Relaxed structures from a DFT study of an O vacancy near the interface of amorphous SiO2 on β-Ga2O3(-201)

They can include metastable forms and reference structures, such as a clean host or a free molecule. Learned potentials proposed many of the starting structures, and made any amorphous part.

A periodic cell (Ga60O155Si33, charge +2), relaxed in r2SCAN:
248
Lattice="10.5862 0 0 0.3246 10.5813 0 0 0 27.0751" pbc="T T T"
Ga 7.839 0.626 0.277
Ga 3.797 6.654 0.268
Ga 5.966 8.899 0.397
O 7.678 9.434 0.736
O 3.309 4.964 0.805
O 9.606 0.927 0.936
O 5.437 7.255 0.921
O 10.702 6.059 1.059
O 10.582 8.842 1.118
O 2.007 0.414 1.206
O 1.244 3.046 1.206
O 2.655 7.908 1.162
O 6.762 1.661 1.297
O 6.054 4.405 1.314
O 4.884 10.062 1.3
O 3.893 2.346 1.373
Ga 10.113 2.613 1.429
O 8.849 3.874 1.382
O 8.019 6.855 1.675
Ga 8.791 8.47 1.991
Ga 5.161 1.143 2.131
Ga 6.384 6.043 2.076
Ga 4.376 4.04 2.224
Ga 1.108 7.376 2.218
Ga 3.274 9.468 2.165
Ga 7.223 3.263 2.273
Ga 2.333 2.026 2.438
Ga 9.306 5.489 2.381
Ga 10.808 10.495 2.36
O 0.447 1.586 3.146
O 4.903 5.682 3.237
O 1.502 9.321 3.223
O 9.206 9.878 3.188
O 9.991 7.204 3.265
O 5.579 2.825 3.37
O 7.68 5.037 3.414
O 3.382 0.657 3.478
O 8.366 2.141 3.503
O 2.847 3.538 3.48
O 10.507 4.311 3.499
O 2.118 6.368 3.451
O 4.269 8.487 3.47
O 6.443 10.579 3.452
Ga 7.756 0.494 4.113
Ga 1.618 4.724 4.139
Ga 3.809 6.821 4.127
Ga 9.94 2.711 4.259
Ga 5.184 9.72 4.429
Ga 5.421 3.038 5.199
Ga 9.815 7.291 5.161
Ga 1.432 9.417 5.16
Ga 3.149 1.067 5.32
Ga 7.595 5.168 5.257
O 4.931 1.311 5.749
O 0.93 7.74 5.683
O 3.17 9.84 5.698
O 7.119 3.472 5.791
O 9.318 5.613 5.75
O 10.515 0.048 5.914
O 8.601 8.472 5.894
O 7.715 0.673 5.971
O 1.993 2.213 6.031
O 4.278 4.217 6.018
O 1.494 4.917 5.995
O 6.425 6.388 5.952
O 3.667 6.993 5.965
O 9.89 2.826 6.065
O 5.775 9.205 6.065
Ga 9.237 10.011 6.948
Ga 4.895 5.78 7.021
Ga 1.929 6.67 6.989
Ga 7.06 7.901 6.984
Ga 0.493 1.574 7.103
Ga 8.108 2.459 7.078
Ga 2.71 3.714 7.096
Ga 10.323 4.578 7.085
Ga 5.928 0.342 7.15
Ga 4.095 8.808 7.155
O 9.331 1.22 8.039
O 3.116 5.432 8.049
O 0.377 6.119 8.022
O 5.288 7.529 8.025
O 2.508 8.221 7.992
O 7.47 9.646 8.006
O 6.587 1.872 8.118
O 0.935 3.345 8.12
O 8.768 3.972 8.111
O 10.283 8.947 8.141
O 4.68 10.376 8.11
O 1.571 0.479 8.229
O 5.948 4.715 8.248
O 8.11 6.807 8.199
O 3.768 2.609 8.286
Ga 9.783 7.297 8.783
Ga 1.359 9.397 8.817
Ga 5.427 3.084 8.946
Ga 7.607 5.174 8.892
Ga 3.21 0.972 8.963
Ga 9.237 1.341 9.923
Ga 3.011 5.535 9.937
Ga 5.163 7.653 9.923
Ga 7.336 9.792 9.912
Ga 0.839 3.443 10.027
O 6.897 8.058 10.323
O 9.069 10.224 10.309
O 4.718 5.947 10.414
O 0.328 1.761 10.504
O 2.542 3.872 10.547
O 9.719 7.323 10.631
O 4.078 8.911 10.625
O 1.214 9.433 10.639
O 1.916 6.781 10.714
O 5.894 0.354 10.773
O 3.043 1.158 10.762
O 5.513 3.242 10.796
O 7.546 5.208 10.76
O 10.24 4.59 10.892
O 8.222 2.286 11.252
Ga 7.867 7.053 11.59
Ga 10.125 9.183 11.566
Ga 0.38 6.196 11.67
Ga 2.597 8.366 11.714
Ga 5.641 4.935 11.792
Ga 1.395 0.712 11.881
Ga 6.347 1.825 11.937
Ga 4.58 10.443 11.922
Ga 3.46 2.809 11.995
Ga 8.668 4.147 11.983
O 8.531 8.685 12.386
O 10.283 0.178 12.595
O 6.268 6.496 12.597
O 2.849 10.005 12.642
O 4.682 1.584 12.74
O 4.105 4.426 12.819
O 0.639 7.899 12.791
O 1.837 2.319 12.887
O 8.922 5.996 12.901
Ga 9.049 1.423 12.972
O 1.341 5.162 12.957
O 3.582 7.296 12.981
O 5.619 9.376 13.142
O 6.948 3.726 13.164
O 7.398 0.762 13.345
O 9.628 3.122 13.331
Ga 7.394 9.53 13.522
Ga 3.002 5.706 13.575
Ga 0.784 3.562 13.734
Ga 5.305 7.651 13.724
Si 8.399 6.624 14.4
Si 0.547 7.929 14.437
O 7.337 7.869 14.489
Si 7.006 3.914 14.83
O 0.89 9.414 14.94
O 1.631 6.854 14.999
O 9.749 7.303 15.007
O 7.835 5.29 15.146
O 0.765 4.212 15.444
O 4.821 7.309 15.44
O 7.69 2.608 15.54
O 5.532 4.077 15.506
O 9.337 0.488 15.638
O 3.154 5.226 15.697
Si 1.511 5.525 15.963
Si 0.565 10.495 16.099
O 1.252 1.183 16.273
Si 8.188 1.356 16.438
O 3.336 2.848 16.401
Si 4.228 4.187 16.438
Si 4.923 8.093 16.807
O 3.969 9.426 16.9
O 6.955 0.434 16.957
O 6.459 8.557 17.146
Si 2.223 2.058 17.264
O 0.945 6.002 17.37
O 0.623 9.622 17.453
O 9.017 1.817 17.741
O 4.555 4.655 17.972
Si 6.837 9.851 18.031
O 4.394 7.212 18.087
O 3.128 1.141 18.215
O 1.409 3.042 18.272
O 8.371 4.257 18.318
Si 3.904 10.196 18.336
Si 0.294 6.349 18.814
Si 8.662 2.806 18.948
Si 5.001 5.958 18.885
O 6.609 6.119 18.906
O 9.267 6.57 18.867
O 5.46 10.201 18.874
Si 1.107 9.283 18.962
O 8.077 9.551 19.043
Si 8.067 5.551 19.244
O 2.68 9.569 19.219
O 0.936 7.722 19.317
O 7.267 2.351 19.655
Si 0.84 3.505 19.722
O 0.698 5.116 19.772
O 9.954 2.839 19.933
O 10.631 10.143 19.857
Si 9.086 9.834 20.282
O 4.489 5.971 20.442
O 8.098 5.088 20.806
O 1.81 3.116 20.954
O 8.164 0.479 21.132
Si 7.098 1.674 21.122
O 5.588 1.108 21.339
O 9.215 8.6 21.342
O 3.414 10.393 21.839
Si 4.612 5.655 22.044
O 7.57 2.803 22.194
Si 7.498 4.427 22.161
Si 4.31 0.849 22.289
O 5.917 4.738 22.276
Si 2.526 3.405 22.372
O 3.253 4.853 22.461
O 3.665 2.288 22.609
O 0.985 8.928 22.628
Si 9.916 8.759 22.793
Si 2.302 9.839 22.937
O 4.864 6.923 23.089
O 8.345 5.046 23.397
O 9.376 10.155 23.445
O 1.485 0.621 23.648
O 1.411 3.22 23.578
O 4.907 0.206 23.674
O 9.4 7.493 23.678
O 3.233 9.094 24.061
Si 0.991 1.92 24.427
Si 8.482 6.33 24.371
Si 5.365 7.083 24.647
O 6.955 6.781 24.74
O 10.046 1.627 24.835
Si 4.467 9.885 24.752
Si 9.019 0.333 24.859
O 5.439 8.699 25.38
O 7.671 0.857 25.556
O 4.287 6.396 25.603
O 9.212 5.933 25.775
O 1.832 1.983 25.92
O 1.024 4.83 25.939
O 9.727 9.664 25.869
O 3.69 0.207 26.014
O 0.717 7.475 26.051
O 1.612 9.914 26.176
Si 10.676 6.023 26.463
Si 0.387 8.957 26.557
Si 2.245 0.524 26.659
Ga 2.132 3.902 26.983

A periodic cell (Ga60O155Si33, charge +2), relaxed in HSE06:
248
Lattice="10.5862 0 0 0.3246 10.5813 0 0 0 27.0751" pbc="T T T"
Ga 7.839 0.633 0.273
Ga 3.8 6.654 0.268
Ga 5.961 8.903 0.399
O 7.671 9.441 0.729
O 3.318 4.963 0.794
O 9.598 0.929 0.947
O 5.436 7.26 0.918
O 10.688 6.067 1.055
O 10.574 8.848 1.121
O 2.017 0.417 1.2
O 1.247 3.035 1.19
O 2.649 7.903 1.167
O 6.764 1.658 1.304
O 6.057 4.405 1.321
O 4.881 10.061 1.305
O 3.903 2.347 1.385
Ga 10.118 2.609 1.438
O 8.855 3.869 1.403
O 8.011 6.865 1.698
Ga 8.786 8.479 1.98
Ga 5.162 1.143 2.13
Ga 6.38 6.043 2.073
Ga 4.379 4.04 2.227
Ga 1.101 7.374 2.217
Ga 3.264 9.471 2.159
Ga 7.222 3.263 2.276
Ga 2.338 2.029 2.432
Ga 9.299 5.492 2.388
Ga 10.789 10.5 2.373
O 0.429 1.6 3.132
O 4.897 5.695 3.226
O 1.491 9.337 3.224
O 9.187 9.879 3.184
O 9.994 7.204 3.265
O 5.58 2.836 3.376
O 7.678 5.041 3.418
O 6.1 0.009 3.463
O 3.364 0.67 3.486
O 8.357 2.14 3.513
O 2.837 3.548 3.466
O 10.506 4.314 3.503
O 2.113 6.371 3.452
O 4.25 8.497 3.473
Ga 7.742 0.496 4.114
Ga 1.615 4.728 4.139
Ga 3.802 6.826 4.12
Ga 9.928 2.72 4.259
Ga 5.168 9.721 4.434
Ga 5.427 3.038 5.204
Ga 9.821 7.291 5.16
Ga 1.439 9.419 5.16
Ga 3.15 1.073 5.324
Ga 7.598 5.17 5.259
O 4.93 1.314 5.749
O 9.32 5.616 5.746
O 0.933 7.745 5.677
O 3.177 9.845 5.692
O 7.122 3.475 5.792
O 10.524 0.044 5.923
O 8.609 8.468 5.901
O 7.719 0.668 5.969
O 2 2.212 6.046
O 4.284 4.212 6.028
O 1.497 4.916 5.993
O 6.432 6.387 5.962
O 3.669 6.985 5.958
O 9.893 2.825 6.064
O 5.772 9.207 6.064
Ga 9.24 10.01 6.942
Ga 4.896 5.782 7.018
Ga 1.932 6.672 6.984
Ga 7.063 7.903 6.984
Ga 5.927 0.344 7.15
Ga 0.493 1.577 7.104
Ga 8.111 2.463 7.08
Ga 2.712 3.719 7.098
Ga 10.325 4.582 7.083
Ga 4.099 8.815 7.158
O 9.33 1.228 8.04
O 3.114 5.436 8.049
O 0.375 6.129 8.008
O 5.284 7.533 8.024
O 2.505 8.231 7.976
O 7.465 9.648 8.004
O 6.582 1.878 8.105
O 0.931 3.352 8.122
O 8.765 3.982 8.099
O 10.281 8.951 8.143
O 4.673 10.387 8.102
O 1.566 0.483 8.235
O 8.112 6.812 8.202
O 3.767 2.617 8.296
O 5.949 4.72 8.252
Ga 9.784 7.299 8.781
Ga 1.357 9.399 8.814
Ga 5.43 3.089 8.94
Ga 7.607 5.178 8.889
Ga 3.205 0.98 8.96
Ga 9.245 1.331 9.922
Ga 3.016 5.527 9.937
Ga 5.169 7.646 9.921
Ga 7.342 9.782 9.91
Ga 0.838 3.441 10.028
O 6.9 8.052 10.319
O 9.071 10.219 10.305
O 4.719 5.943 10.412
O 0.329 1.762 10.502
O 2.54 3.87 10.547
O 9.727 7.315 10.628
O 4.087 8.898 10.631
O 1.216 9.414 10.634
O 1.928 6.77 10.726
O 5.902 0.341 10.773
O 3.04 1.154 10.758
O 5.535 3.24 10.787
O 7.555 5.207 10.756
O 10.247 4.586 10.901
O 8.228 2.279 11.248
Ga 7.866 7.047 11.59
Ga 10.129 9.175 11.563
Ga 0.386 6.194 11.67
Ga 2.605 8.36 11.713
Ga 5.642 4.93 11.787
Ga 1.397 0.71 11.883
Ga 6.348 1.816 11.923
Ga 4.581 10.437 11.919
Ga 3.453 2.802 11.997
Ga 8.668 4.148 11.984
O 8.529 8.681 12.372
O 10.281 0.18 12.579
O 6.264 6.493 12.591
O 2.85 10.002 12.629
O 4.683 1.581 12.721
O 4.104 4.42 12.804
O 0.632 7.893 12.797
Ga 9.046 1.424 12.95
O 1.834 2.318 12.885
O 8.912 5.992 12.901
O 1.341 5.161 12.964
O 3.58 7.29 12.992
O 5.619 9.37 13.139
O 6.952 3.725 13.166
O 7.403 0.753 13.33
O 9.63 3.115 13.321
Ga 7.393 9.525 13.505
Ga 3.004 5.695 13.568
Ga 0.779 3.561 13.732
Ga 5.305 7.648 13.724
Si 8.392 6.618 14.394
Si 0.536 7.923 14.441
O 7.34 7.868 14.476
Si 7.004 3.91 14.829
O 0.868 9.409 14.945
O 1.62 6.855 15.007
O 9.741 7.293 15.004
O 7.827 5.288 15.143
O 0.772 4.208 15.439
O 4.836 7.315 15.445
O 7.684 2.605 15.54
O 5.529 4.07 15.504
O 9.34 0.496 15.659
O 3.154 5.224 15.683
Si 1.511 5.522 15.957
Si 0.563 10.493 16.107
O 1.26 1.173 16.281
Si 8.187 1.363 16.448
O 3.332 2.86 16.417
Si 4.23 4.194 16.437
Si 4.938 8.097 16.811
O 3.979 9.423 16.901
O 6.96 0.44 16.972
O 6.47 8.567 17.145
Si 2.229 2.05 17.27
O 0.949 5.985 17.369
O 0.623 9.62 17.455
O 9.008 1.834 17.748
O 4.567 4.672 17.963
Si 6.838 9.855 18.038
O 4.415 7.221 18.092
O 3.144 1.135 18.207
O 1.412 3.018 18.286
O 8.357 4.26 18.332
Si 3.909 10.19 18.334
Si 0.304 6.338 18.811
Si 5.011 5.964 18.888
O 6.617 6.126 18.926
O 9.279 6.558 18.877
O 5.459 10.193 18.876
Si 8.656 2.813 18.959
Si 1.107 9.276 18.959
O 8.07 9.554 19.057
O 2.678 9.572 19.212
Si 8.072 5.552 19.258
O 0.947 7.713 19.304
O 7.269 2.351 19.671
Si 0.842 3.499 19.725
O 0.714 5.109 19.767
O 9.952 2.847 19.934
O 10.628 10.126 19.854
Si 9.085 9.832 20.288
O 4.492 5.969 20.441
O 8.103 5.085 20.816
O 1.802 3.113 20.962
O 8.176 0.483 21.137
Si 7.102 1.67 21.133
O 5.599 1.093 21.35
O 9.211 8.603 21.35
O 3.419 10.384 21.841
Si 4.614 5.652 22.04
O 7.563 2.802 22.203
Si 7.497 4.425 22.166
Si 4.312 0.841 22.288
O 5.92 4.742 22.273
Si 2.531 3.4 22.369
O 3.259 4.845 22.454
O 3.67 2.283 22.59
O 0.983 8.929 22.631
Si 9.915 8.758 22.797
Si 2.303 9.834 22.934
O 4.86 6.917 23.087
O 8.341 5.044 23.401
O 9.374 10.146 23.454
O 1.492 0.617 23.641
O 1.428 3.214 23.582
O 4.899 0.207 23.677
O 9.398 7.489 23.674
O 3.231 9.089 24.056
Si 1.001 1.912 24.423
Si 8.477 6.33 24.366
Si 5.364 7.085 24.642
O 6.952 6.785 24.73
Si 4.462 9.88 24.747
O 10.053 1.628 24.818
Si 9.023 0.342 24.857
O 5.436 8.697 25.371
O 7.683 0.875 25.555
O 4.293 6.403 25.603
O 9.202 5.936 25.772
O 1.832 1.972 25.913
O 1.02 4.85 25.942
O 9.729 9.686 25.879
O 3.687 0.196 26.013
O 0.694 7.487 26.053
O 1.613 9.908 26.183
Si 10.662 6.034 26.462
Si 0.38 8.967 26.565
Si 2.245 0.521 26.655
Ga 2.12 3.925 26.987

A periodic cell (Ga60O155Si33, charge +1, net moment 1 μB), relaxed in HSE06:
248
Lattice="10.5862 0 0 0.3246 10.5813 0 0 0 27.0751" pbc="T T T"
Ga 7.994 0.518 0.302
Ga 4.189 6.816 0.342
Ga 10.232 2.908 0.611
Ga 1.777 4.769 0.664
O 9.758 1.121 0.833
O 3.536 5.147 0.874
O 8.007 9.368 0.927
O 9.04 6.532 1.004
O 1.387 3.049 1.116
O 5.853 7.22 1.138
O 2.086 0.345 1.204
O 10.793 8.901 1.212
O 6.916 1.586 1.31
O 3.019 7.953 1.33
O 6.27 4.348 1.448
O 4.04 2.341 1.478
O 5.099 10.089 1.456
O 9.043 3.851 1.592
O 0.862 5.95 1.7
Ga 6.426 8.88 1.761
Ga 9.125 8.398 2.131
Ga 0.128 0.069 2.249
Ga 5.301 1.186 2.192
Ga 4.524 4.032 2.243
Ga 7.444 3.103 2.259
Ga 6.563 5.945 2.282
Ga 3.489 9.541 2.286
Ga 2.404 2.095 2.36
Ga 9.708 5.454 2.52
Ga 1.518 7.493 2.464
O 9.557 9.99 3.239
O 0.823 1.479 3.325
O 1.735 9.287 3.294
O 5.769 2.768 3.419
O 2.964 3.591 3.443
O 7.958 5.488 3.435
O 5.102 5.577 3.428
O 10.072 7.276 3.383
O 6.719 10.479 3.466
O 3.648 0.575 3.581
O 8.528 2.156 3.602
O 4.631 8.494 3.558
O 10.717 4.336 3.712
O 2.409 6.481 3.772
Ga 8.018 0.466 4.155
Ga 10.196 2.646 4.19
Ga 1.841 4.795 4.241
Ga 4.137 6.861 4.279
Ga 5.345 9.887 4.521
Ga 5.542 3.063 5.223
Ga 1.518 9.44 5.197
Ga 7.713 5.27 5.278
Ga 9.889 7.349 5.254
Ga 3.227 1.077 5.359
O 5.037 1.315 5.764
O 7.234 3.566 5.769
O 9.417 5.669 5.837
O 1 7.787 5.788
O 3.233 9.87 5.784
O 0.031 0.055 5.995
O 7.835 0.708 6.008
O 10.018 2.821 6.049
O 6.515 6.439 6.016
O 8.682 8.528 5.979
O 2.12 2.243 6.093
O 4.396 4.223 6.081
O 1.633 4.946 6.09
O 3.824 7.051 6.097
O 5.871 9.272 6.151
Ga 8.232 2.487 7.022
Ga 7.141 7.955 7.049
Ga 9.333 10.056 7.018
Ga 0.585 1.6 7.12
Ga 10.436 4.586 7.092
Ga 5.001 5.808 7.1
Ga 2.028 6.7 7.052
Ga 6.014 0.375 7.211
Ga 2.822 3.737 7.155
Ga 4.185 8.834 7.205
O 9.416 1.249 8.074
O 6.686 1.932 8.094
O 8.868 3.987 8.104
O 3.222 5.45 8.113
O 0.472 6.129 8.077
O 5.399 7.576 8.1
O 2.603 8.245 8.068
O 7.556 9.697 8.076
O 1.023 3.358 8.159
O 10.357 8.977 8.219
O 4.758 10.417 8.166
O 1.641 0.517 8.292
O 3.861 2.635 8.349
O 6.049 4.744 8.298
O 8.195 6.843 8.254
Ga 9.876 7.31 8.814
Ga 7.722 5.186 8.897
Ga 1.442 9.426 8.854
Ga 3.283 1.003 9.005
Ga 5.532 3.106 8.962
Ga 9.304 1.354 9.936
Ga 0.9 3.451 10.047
Ga 3.083 5.543 9.983
Ga 5.238 7.672 9.976
Ga 7.398 9.815 9.964
O 6.962 8.09 10.388
O 9.122 10.253 10.375
O 4.783 5.966 10.454
O 0.377 1.784 10.552
O 2.592 3.887 10.591
O 1.982 6.788 10.749
O 9.781 7.325 10.665
O 4.146 8.924 10.676
O 1.274 9.435 10.679
O 5.942 0.376 10.802
O 3.086 1.174 10.803
O 5.59 3.255 10.807
O 7.627 5.218 10.765
O 10.309 4.598 10.922
O 8.275 2.301 11.255
Ga 7.938 7.051 11.608
Ga 10.182 9.188 11.6
Ga 0.451 6.203 11.684
Ga 2.656 8.382 11.736
Ga 5.694 4.932 11.809
Ga 1.442 0.721 11.917
Ga 6.382 1.848 11.958
Ga 3.489 2.818 12.031
Ga 8.722 4.154 11.978
Ga 4.624 10.462 11.954
O 8.598 8.675 12.434
O 10.331 0.192 12.618
O 6.322 6.495 12.608
O 2.897 10.017 12.672
O 4.72 1.602 12.762
O 4.146 4.436 12.824
O 0.653 7.881 12.816
Ga 9.078 1.427 12.943
O 1.873 2.329 12.926
O 8.93 5.971 12.932
O 1.382 5.171 12.994
O 3.614 7.292 12.988
O 6.936 3.715 13.155
O 5.661 9.383 13.164
O 7.436 0.757 13.325
O 9.646 3.122 13.331
Ga 7.435 9.527 13.528
Ga 3.048 5.705 13.598
Ga 0.794 3.569 13.738
Ga 5.342 7.652 13.712
Si 8.377 6.595 14.41
Si 0.52 7.907 14.451
O 7.349 7.865 14.504
Si 6.95 3.891 14.816
O 0.831 9.405 14.927
O 1.624 6.875 15.034
O 9.739 7.25 15.026
O 7.764 5.273 15.145
O 0.71 4.218 15.441
O 4.796 7.266 15.397
O 7.618 2.57 15.494
O 5.465 4.006 15.485
O 9.24 0.437 15.591
O 3.109 5.182 15.634
Si 1.473 5.522 15.944
Si 0.464 10.473 16.078
O 1.13 1.17 16.275
Si 8.083 1.3 16.374
O 3.21 2.825 16.409
Si 4.152 4.128 16.4
Si 4.834 8.061 16.758
O 3.885 9.398 16.825
O 6.846 0.38 16.878
O 6.361 8.515 17.122
Si 2.1 2.031 17.277
O 0.925 5.972 17.362
O 0.489 9.586 17.414
O 8.895 1.765 17.677
O 4.457 4.615 17.918
O 4.239 7.178 17.999
Si 6.731 9.822 17.984
O 3.011 1.086 18.187
O 8.083 4.175 18.166
O 1.283 2.979 18.31
Si 3.792 10.142 18.272
O 9.128 6.452 18.702
Si 8.444 2.761 18.844
Si 4.857 5.938 18.809
O 6.457 6.149 18.794
Si 10.747 6.304 18.751
O 5.344 10.16 18.806
Si 0.976 9.243 18.917
O 7.972 9.553 18.998
Si 7.884 5.492 19.087
O 2.562 9.485 19.124
O 0.737 7.695 19.277
O 7.083 2.216 19.537
Si 0.616 3.479 19.708
O 0.538 5.09 19.728
O 9.71 2.865 19.835
O 10.529 10.132 19.807
Si 8.987 9.816 20.24
O 4.312 5.92 20.335
O 7.877 4.995 20.625
Si 6.94 1.576 21.026
O 1.41 3.086 21.035
O 8.079 0.453 21.104
O 5.475 0.935 21.234
O 9.113 8.565 21.266
O 3.323 10.319 21.7
Si 4.396 5.606 21.942
Si 7.296 4.363 21.999
Si 4.145 0.847 22.14
O 7.327 2.748 22.061
O 3.53 2.317 22.203
O 5.736 4.736 22.169
Si 2.33 3.365 22.325
O 3.029 4.819 22.336
O 0.919 8.813 22.483
Si 9.864 8.655 22.701
Si 2.187 9.801 22.789
O 4.523 6.868 22.958
O 8.279 4.923 23.142
O 1.212 0.595 23.305
O 9.394 7.334 23.511
O 9.318 9.988 23.459
O 4.603 0.503 23.649
O 1.444 3.124 23.692
O 3.084 9.207 23.991
Si 8.317 6.242 24.067
O 6.801 6.719 24.191
Si 0.915 1.748 24.365
Si 5.277 7.189 24.388
Si 4.419 9.915 24.616
O 9.924 1.599 24.712
O 5.518 8.77 24.685
Si 9.01 0.232 24.837
O 7.684 0.696 25.598
O 8.759 5.823 25.551
O 4.439 6.622 25.64
O 1.639 1.485 25.814
O 9.924 9.697 25.894
O 4.075 10.554 26.069
O 0.296 7.231 26.271
O 1.821 9.422 26.296
Si 2.263 0.222 26.624
Si 0.407 8.788 26.64
O 10.722 4.631 26.692
Si 9.831 6.051 26.702
